## Fe2Pd8Al in C2/m, (100) surface, 13.2 Å film
GAM results
workfunction: 4.16 eV

## AlFe₃Ge in R3̄m, #166, (101̄1) facet, thickness t = 12.6 Å
DFT-PBEsol results
workfunction: 4.48 eV

## ScPd2Ga in Fm-3m, (110) surface, 6.7 Å film
hybrid DFT (HSE06) results
workfunction: 4.13 eV

## Al₅NbNi₂ in I4/mmm, #139, (100) facet, thickness t = 3.9 Å
DFT (r2SCAN) results
workfunction: 4.47 eV

## Ag₂AuMg₃ in P4/mmm, #123, (101) facet, thickness t = 9.3 Å
DFT (LDA) results
workfunction: 3.44 eV

## MoReS₆Se₂W₂, 2D form
N12 results
remark: doubtful
workfunction: 4.08 eV

## TaH2 in Fm-3m, (111) surface, 5.2 Å film
TM results
workfunction: 4.28 eV

## Ta2CoAl3 in P63/mmc, (10-10) surface, 13.2 Å film
DFT-PBEsol results
workfunction: 4.11 eV

## Rh₂Y₂Zn in C2/c, #15, (010) facet, thickness t = 10.6 Å
SG4 results
workfunction: 3.23 eV

## MgZr₂, (101̄1) thin film, thickness ~14 Å, In replacing the outermost Mg atoms
TM results
workfunction: 3.94 eV

## ordered Sc₀.₂₅In₀.₅Al₀.₂₅N in R3m, #160, (112̄0) facet, thickness t = 4.7 Å
DFT-PBEsol results
workfunction: 4.45 eV

## Pt₃S₂Se₄, Cl_{Se} (site 1 of 2) in a sheet, 1-in-12 replacement
DFT (LDA) results
remark: doubtful
workfunction: 5.15 eV

## NO₂Zr₆ in Pnnm, #58, (001) facet, thickness t = 9.7 Å
vdW-DF2 results
workfunction: 3.46 eV

## CoCr₂Te₄ in C2/m, #12, (110) facet, thickness t = 11.2 Å
r2SCAN+rVV10 results
workfunction: 5.02 eV

## CuNb₆Ni in I4/mmm, #139, (100) facet, thickness t = 11.6 Å
r2SCAN+rVV10 results
workfunction: 4.47 eV

## SrCa2MgAu4 in R-3m, (10-10) surface, 5.7 Å film
hybrid DFT (HSE06) results
workfunction: 3.01 eV

## Ag₄Au₄Sn in I4/mmm, #139, (110) facet, thickness t = 18.9 Å
r2SCAN+SOC results
workfunction: 4.51 eV

## LaRuIrP2 in P4/nmm, (100) surface, 6.3 Å film
r2SCAN+SOC results
workfunction: 3.79 eV

## HfN₄Nb₂W in P6̄m2, #187, (112̄0) facet, thickness t = 7.4 Å
DFT-PBEsol results
workfunction: 4.06 eV

## CHf₄N in I4₁md, #109, (110) facet, thickness t = 5.3 Å
DFT-PBEsol results
workfunction: 3.48 eV

## InLaPdPt in P6₃mc, #186, (101̄0) facet, thickness t = 4.0 Å
DFT (r2SCAN) results
workfunction: 3.16 eV

## Sc2N in I41/amd, (001) surface, 11.8 Å film
r2SCAN+rVV10 results
workfunction: 2.89 eV

## NiSc₃Zn₂ in P4/mmm, #123, (110) facet, thickness t = 9.1 Å
HISS results
workfunction: 3.75 eV

## Y2SiS in I41/amd, (101) surface, 10.1 Å film
hybrid DFT (HSE06) results
workfunction: 4.15 eV